Task: estimate the PBEsol result for Fe6GaBi [P-6m2, No. 187] (spins alternating (0001) planes).
Answer: calculated E_gap 0.00 eV